Simulation summary

| crystal | space group | system | functional | remark | result |
|---|---|---|---|---|---|
| a-InGaO (In:Ga = 2:1) | - | O atom (bonded to 2 In and 1 Ga; 3.93 Å from the defect) at an O vacancy (charge +2; the missing O was bonded to 2 In and 1 Ga; nearest metals Ga at 2.1 Å, In at 2.3 Å, In at 2.4 Å, In at 3.4 Å and In at 3.6 Å) | LAK on r2SCAN geometries | such values missed their lab check; a learned potential made the glass | ¹⁷O C_Q 3.30 MHz |
| V_O defect in amorphous In-Zn oxide, In/Zn = 1/1 | - | N = 162 atoms, sample 5 | r2SCAN + transition-state theory | a learned potential made the glass; not checked against measurements; corrected for the glass's own relaxation | log₁₀(D₀ / cm² s⁻¹) for charge state +2, 100–400 °C -2.7 |
| amorphous indium gallium zinc oxide with an atomic ratio of In:Ga:Zn = 1:3:2 | - | In atom (bonded to 5 O; 3.44 Å from the defect) at an O vacancy (charge +2; the missing O was bonded to 1 In and 2 Ga; nearest metals Ga at 2.4 Å, In at 2.5 Å, Ga at 2.5 Å, Zn at 2.9 Å and Zn at 3.3 Å) | LAK on r2SCAN geometries | such values missed their lab check, which had only other elements; a learned potential made the glass | ¹¹⁵In quadrupole coupling C_Q (eQV_zz/h) -190 MHz |
| amorphous indium gallium zinc oxide with an atomic ratio of In:Ga:Zn = 5:1:6 | - | O atom (bonded to 1 In, 1 Ga and 1 Zn; 2.08 Å from the defect) at interstitial H (charge -1; as a hydroxyl; nearest metals In at 2.7 Å, Zn at 2.7 Å, Ga at 2.8 Å, Zn at 2.8 Å and Zn at 3.3 Å) | HSE06 on r2SCAN geometries | such values missed their lab check; a learned potential made the glass; it may ionize in a larger cell; metals trap two of the electrons, and in HSE06 such forms are almost never as stable as charge +1 | ¹⁷O C_Q 4.51 MHz |
| Mo3Si | Pm-3n | P trapped at a vacancy of Mo, P next to 6 Mo and 3 Si, including the vacancy's formation, P taken from PH3 with release of H2, removed Mo referred to the pure element | RPBE on rescaled r2SCAN geometries | not checked against measurements | dissolution energy neglecting zero-point vibrations 1.36 eV; zero-point-corrected dissolution energy (zero-point term from r²SCAN) 1.18 eV |
| gas-phase ligand exchange Ir(hfac)(CO)2 + Si2H6 → IrH(CO)2 + CF3C(O)CHC(CF3)OSiH2SiH3 | - | hfac: hexafluoroacetylacetonate | ωB97M-V on a saddle from the learned potential OrbMol-v2 | not checked against measurements; DFT didn't confirm this saddle | TS electronic energy relative to the isolated reactants (singlet surface, step 2 of 2) 97.2 kJ mol⁻¹ |
| zinc-blende SiGe | F-43m | Zn on Si's site, an ordered alloy, charge 0, spin 1, about C3v symmetry, nucleus: Ge with 1 Zn at 2.37 Å and 3 Si at 2.39 Å, 3.99 Å from the atom with the most spin | HSE06 | probably depends on the cell's size | Voronoi atomic spin population ρ 0.012 electrons; s-orbital spin population in the atom's PAW sphere -0.002 electrons; integrated p spin density inside the atomic PAW sphere 0.007 electrons; d-orbital spin population in the atom's PAW sphere 0.004 electrons |
| regular Al-O bond near the interface of Al<sub>2</sub>O<sub>3</sub> on As-terminated In<sub>0.5</sub>Ga<sub>0.5</sub>As(001) | - | 1.0 Å into the amorphous Al2O3 from interface 1, the upper As-terminated (001) face of In0.5Ga0.5As against Al2O3, total charge 0, reaction: Al-O + HCl → Al-Cl + H-O | RPBE | one path at one site in one model; the bonds that change differ from those named; an end point may not be fully relaxed; the path dips below its start; not checked against measurements | energy difference between final and initial states, E<sub>f</sub> − E<sub>i</sub> -0.69 eV |
| HfSiO<sub>4</sub> | No. 141 | defect pair of N incorporated on the O sublattice and antisite Si on the Hf sublattice (NO–SiHf), charge -1, atom: Si with 1 N at 1.71 Å, 4 O at 1.74 to 2.06 Å and 1 Si at 2.61 Å, part of the defect | r2SCAN ΔSCF | such values missed their lab check; the frozen core may make Si's shifts 10 to 20% too large | E<sub>B</sub>(Si 2p) − E<sub>B</sub>(Si 2p, perfect crystal) 1.16 eV; initial-state Si 2p binding-energy shift with respect to the pristine crystal 1.60 eV; final-state contribution to the Si 2p core-level shift relative to the perfect crystal -0.44 eV |
| zinc-blende BN | - | defect pair of S incorporated on the N sublattice and H at an interstitial site (S<sub>N</sub>–H<sub>i</sub>), charge +1, spin 1/2, about Cs symmetry, nucleus: N with 1 H at 1.03 Å and 3 B at 1.53 to 1.54 Å, 2.37 Å from the atom with the most spin | HSE06 | this charge is never the stable one | integrated p spin density inside the atomic PAW sphere 0.129 electrons |
| amorphous ZrSiO4 | - | one Kr atom | PBE0-D3(BJ) on r2SCAN+rVV10 geometries | not checked against measurements; a learned potential made the glass; in some cells what the saddle joins is unconfirmed | 5-cell median of the bottleneck energy on the easiest permeation path through the glass, relative to the permeant in vacuum 3.17 eV; overall diffusion barrier along the optimal minimum-energy path (MEP) through the glass, referenced to the lowest-energy site (5-cell median) 3.04 eV |
| m-HfO<sub>2</sub> | - | defect pair of Nb incorporated on the Hf sublattice and H at an interstitial site (Nb<sub>Hf</sub>–H<sub>i</sub>), spin state with total moment 0 μB for defect charge +2 and 1 μB for defect charge +1, metastable form of the defect at charge +1 | r²SCAN | the pair isn't bound at some charges; such values missed their lab check | E(q = +2, R<sub>eq</sub> of q = +1) − E(q = +2, R<sub>eq</sub> of q = +2) 0.84 eV; Huang–Rhys factor S for relaxation in charge state +2 from the geometry of charge state +1 14; 1D effective phonon energy ħΩ, charge +2, +2/+1 CCD 54 meV; E(q = +1, R<sub>eq</sub> of q = +2) − E(q = +1, R<sub>eq</sub> of q = +1) 0.83 eV; Huang–Rhys factor S for relaxation in charge state +1 from the geometry of charge state +2 14; 1D effective phonon energy ħΩ, charge +1, +2/+1 CCD 53 meV |
| cleavage of the Si-H bond of SiH(GeH<sub>3</sub>)<sub>2</sub>-H (a cluster model of SiGe) by OH⁻ with N(CH<sub>3</sub>)<sub>4</sub>⁺ in aqueous solution | - | associative route in 1 M pre-associated etchant with 3 extra explicit solvent waters | LC-ωPBE-D3(BJ)/SMD//B3LYP-D4 | this method missed its lab check; the change with temperature is unreliable; rough, as its top isn't a saddle | log₁₀(k<sub>TST</sub>/s⁻¹) per bond (80 °C, [preassociated etchant] = 1 M) 1.2 |
| SiO<sub>2</sub> α-cristobalite (101) with 4.9 Q3 silanols per nm², subsequently modified by adding 1.2 HF per nm² | - | recoil ejection of H2O from the surface, centre-of-mass kick of H<sub>2</sub>O away from the surface along its normal, not covalently bonded, H lying 0.12 Å below the highest atom, 1.63 nm² cell, 0 K | RPBE on r2SCAN geometries | not checked against measurements | frozen-fragment dissociation energy for loss of neutral H<sub>2</sub>O 0.53 eV |
| GeO<sub>2</sub> on (111) germanium | - | Ge atom (bonded to 3 Ge at 2.48 to 2.50 Å; 0.0 Å from the defect's centre; 0.5 Å into the Ge from the interface) at a Ge dangling bond (backed by three Ge) (charge -1; 0.5 Å into the Ge from the interface) in a stack | HSE06 ΔSCF | atoms' shifts narrowly missed their lab check; one small model of the interface | Ge 2p core-level shift relative to the same atom in the defect-free structure -1.06 eV |
| SiO<sub>2</sub>/GaN (polar faces) | - | O atom (bonded to 1 Si at 1.59 Å and 1 Ga at 1.78 Å with an angle of 123°; 2.8 Å from the defect's centre; 1.5 Å into the amorphous SiO2 from the interface at the N face (000-1) of GaN) at an N dangling bond (backed by three Ga) with S in place of the N (charge 0; 0.4 Å into the GaN from the interface at the N face (000-1) of GaN) in a stack | HSE06 | one small model of the interface | ground-state intrinsic atomic orbital charge q<sub>IAO</sub> of O -0.87 e |
| BAs | No. 216 | compression ∥ [110], all other σ<sub>ij</sub> = 0 | r²SCAN | - | elastic strain energy per atom under a compressive strain of 22% 901.1 meV atom⁻¹ |
| gaseous AlHI2 | - | name: hydridodiiodoaluminium | binary-encounter-Bethe (BEB) theory on G0W0 levels//ωB97X-D3(BJ) | not checked against measurements | electron impact energy at maximum σ<sub>ion</sub> 52 eV |
| bare MgO(100) surface | - | ordered monolayer of C6H6O (R-OH → RO* + H*, R = phenyl, H* on a surface anion), 4.55 molecules per square nanometre, with 2 in the computational cell | BEEF-vdW on rev-vdW-DF2 geometries | this kind of calculation missed its lab check; such changes were mostly too negative; protons moved, so the layer isn't quite the equation's product | ΔΦ (vacuum level shift, no band bending) 0.94 eV |
| isolated Zr adatom at the B-type step (triangular microfacet) on Rh(111) | - | - | PBEsol | the same calculation in r2SCAN+rVV10 missed its lab check on metal adatoms | adatom adsorption energy at the lower step edge, referenced to the isolated atom (negative if bound) -9.015 eV |
| AlN | - | defect pair of Ga incorporated on the Al sublattice and a N self-interstitial (Ga<sub>Al</sub>–N<sub>i</sub>), +1 charge state, spin-1, near-Cs symmetry | HSE06 | - | combined contribution of all aluminum atoms to the net spin magnetisation 0.12 electrons; combined contribution of all gallium atoms to the net spin magnetisation 0.03 electrons; combined contribution of all nitrogen atoms to the net spin magnetisation 1.85 electrons |
| antipolar orthorhombic (Pbca) HfO2 with Sc on 12.5% of the cation sites and compensating vacancies on 3.12% of the O sites | - | clamped to the polar phase's (001) plane at 0% biaxial strain, in its own lowest orientation, one quasi-random Hf28Sc4O62 cell | r2SCAN+rVV10 | - | Bader charge of Sc (average) 2.13 e; Bader charge of Hf (average) 2.72 e; Bader charge of O (average) -1.37 e |
| solid La(C5HMe4)3 (C5HMe4 has SMILES Cc1c(C)c(C)[cH-]c1C) | - | hypothetical molecular crystal, R-3, primitive cell containing 2 f.u., structure prototype: the Ce analog | PBE0-D4//rev-vdW-DF2 | the same calculation in rev-vdW-DF2 missed its lab check on differences between like compounds; melting and decomposition are ignored; this method overstates metal-organics' vapor pressures, on average over tenfold | log10 VP (Pa, 25 °C) -4.0; log10 VP (Pa, 200 °C) 3.9; log10 VP (Pa, 250 °C) 5.1; log10 VP (Pa, 300 °C) 6.1; T<sub>sub</sub>(P<sub>vap</sub> = 1 Torr) 418 K |
| rhombohedral Sb<sub>2</sub>Te<sub>3</sub> | - | Re incorporated on the Sb sublattice (ReSb), under the most favourable growth conditions for the dopant, Δμ_Re = -0.07 eV and Δμ_Sb = 0 eV relative to the elemental phases | r2SCAN+rVV10 with HSE06 band edges | an unsure finite-size correction; a lower state may be missing; not checked against measurements | formation energy E<sub>f</sub> of the defect with charge +2 for a Fermi level at the top of the valence band 1.72 eV; formation energy E<sub>f</sub> of the defect with charge +1 for a Fermi level at the top of the valence band 1.56 eV; defect formation energy at mid-gap 1.77 eV |